Calculated properties

DFT (r2SCAN) gives substitutional iron on the phosphorus site in chalcopyrite-type CuPN2 (1 in every 8 substituted) a total spin magnetic moment of the cell of 3 Bohr magnetons and a max. atomic spin moment ms of 3.340 Bohr magnetons.

HLE16 gives substitutional tin on the aluminum site (site 2 of 2) in Al1 K1 S2 (C2, No. 5) (1 in every 8 substituted) a total spin magnetic moment of the cell of 1.013 Bohr magnetons and a max. atomic spin moment ms of 0.272 Bohr magnetons.

DFT-PBEsol predicts that Pb substituting for Mn in Ac2MnNiO6 (C2/m) (1 in 4) has a total spin magnetic moment of the cell of 17 Bohr magnetons and a max. atomic spin moment ms of 2.715 Bohr magnetons.

optB86b-vdW predicts that a neutral nitrogen vacancy defect (site 2 of 8) in Al6 In1 N8 Y1 (Pm, No. 6) (32-atom simulation cell) (remark: doubtful: the moment doesn't fit the electron count, so bands are partly filled on this k-mesh) has a total spin magnetic moment of the cell of 0.588 Bohr magnetons and a max. atomic spin moment ms of 0.055 Bohr magnetons.

hybrid DFT (HSE06) gives a neutral Ti vacancy in TiPdGe (F-43m) (48-atom cell) a total spin magnetic moment of the cell of 2 Bohr magnetons.

DFT (r2SCAN) predicts that substitutional ruthenium on the beryllium site in B3 beryllium sulfide (1 in every 27 substituted) has a total spin magnetic moment of the cell of 2 Bohr magnetons and a max. atomic spin moment ms of 1.183 Bohr magnetons.

r²SCAN+D3(BJ) gives substitutional zirconium on the lutetium site in Cs1 Lu1 Te2 (P63/mmc, No. 194) (1 in every 8 substituted) a total spin magnetic moment of the cell of 1 Bohr magnetons and a max. atomic spin moment ms of 0.582 Bohr magnetons.

SCAN+rVV10 predicts that a neutral arsenic vacancy defect in Al6 As1 P4 Sb1 (Pm, No. 6) (48-atom simulation cell) has a total spin magnetic moment of the cell of 1 Bohr magnetons and a max. atomic spin moment ms of 0.132 Bohr magnetons.

DFT-PBEsol gives substitutional zirconium on the magnesium site in magnesium cyanamide (MgCN2) (R-3m, No. 166) (1 in every 16 substituted) a total spin magnetic moment of the cell of 1.998 Bohr magnetons and a max. atomic spin moment ms of 0.866 Bohr magnetons.

DFT-PBEsol gives substitutional erbium on the lutetium site (site 2 of 2) in Lu2 O4 Zn1 (C2/m, No. 12) (1 in every 8 substituted) a total spin magnetic moment of the cell of 3 Bohr magnetons and a max. atomic spin moment ms of 2.865 Bohr magnetons.

optB88-vdW gives substitutional manganese on the chromium site in chromium pentafluoride (CrF5) (Pbcm, No. 57) (1 in every 4 substituted) a total spin magnetic moment of the cell of 5 Bohr magnetons and a max. atomic spin moment ms of 1.979 Bohr magnetons.

DFT (r2SCAN) predicts that a neutral magnesium vacancy defect (site 2 of 3) in Mg5 O8 Zn3 (P2/m, No. 10) (32-atom simulation cell) has a total spin magnetic moment of the cell of 2 Bohr magnetons and a max. atomic spin moment ms of 0.244 Bohr magnetons.

DFT-PBEsol predicts that substitutional titanium on the yttrium site in O6 Sc1 Y3 (R-3, No. 148) (1 in every 12 substituted) has a total spin magnetic moment of the cell of 1 Bohr magnetons and a max. atomic spin moment ms of 0.656 Bohr magnetons.

DFT-PBEsol predicts that substitutional erbium on the indium site in indium nitride (InN) (F-43m, No. 216) (1 in every 16 substituted) has a total spin magnetic moment of the cell of 3.074 Bohr magnetons and a max. atomic spin moment ms of 2.867 Bohr magnetons.

HSE06+D3(BJ) predicts that the neutral vanadium self-interstitial in Pt2 Se10 Sn2 V1 (P-3m1, No. 164) (45-atom simulation cell) has a total spin magnetic moment of the cell of 7.776 Bohr magnetons and a max. atomic spin moment ms of 2.150 Bohr magnetons.

r²SCAN+rVV10 gives a neutral Pb vacancy in Pb3Mn3P2TeO14 (P321) (46-atom cell) (remark: not the ground state) a total spin magnetic moment of the cell of 28 Bohr magnetons and a max. atomic spin moment ms of 4.245 Bohr magnetons.

DFT (LDA) gives Y substituting for Ca in CaWO4 (I41/a) (25% Y) (remark: doubtful: the moment doesn't fit the electron count, so bands are partly filled on this k-mesh) a total spin magnetic moment of the cell of 0.822 Bohr magnetons and a max. atomic spin moment ms of 0.228 Bohr magnetons.

DFT (LDA) gives substitutional cadmium on the aluminum site (site 1 of 2) in Al2 In1 N4 Sc1 (Pmm2, No. 25) (1 in every 8 substituted) (remark: doubtful) a total spin magnetic moment of the cell of 0.246 Bohr magnetons and a max. atomic spin moment ms of 0.033 Bohr magnetons.

DFT (LDA) predicts that a neutral K vacancy in Cs3KCl4 (Cmmm) (32-atom cell) (remark: doubtful: the moment doesn't fit the electron count, so bands are partly filled on this k-mesh) has a total spin magnetic moment of the cell of 0.806 Bohr magnetons and a max. atomic spin moment ms of 0.081 Bohr magnetons.

DFT-PBEsol predicts that substitutional nitrogen on the oxygen site in F3 O3 Rb3 W1 (R3, No. 146) (1 in every 9 substituted) has a total spin magnetic moment of the cell of 1 Bohr magnetons.

SOGGA gives substitutional gallium on the zinc site in Ca5 O6 Zn1 (C2/m, No. 12) (1 in every 4 substituted) a total spin magnetic moment of the cell of 1 Bohr magnetons and a max. atomic spin moment ms of 0.358 Bohr magnetons.

r²SCAN+rVV10 gives substitutional lead on the gallium site (site 2 of 4) in delta-gallium selenide (1 in every 24 substituted) (remark: doubtful) a total spin magnetic moment of the cell of 0.250 Bohr magnetons and a max. atomic spin moment ms of 0.036 Bohr magnetons.

AK13 predicts that a neutral Hg vacancy in CdHgZn2S4 (I-4) (32-atom cell) (remark: doubtful: the moment doesn't fit the electron count, so bands are partly filled on this k-mesh) has a total spin magnetic moment of the cell of 1.777 Bohr magnetons and a max. atomic spin moment ms of 0.257 Bohr magnetons.

DFT (LDA) gives substitutional iron on the silver site in Ag1 C1 N1 O1 (Cmcm, No. 63) (1 in every 8 substituted) a total spin magnetic moment of the cell of 3.002 Bohr magnetons and a max. atomic spin moment ms of 2.871 Bohr magnetons.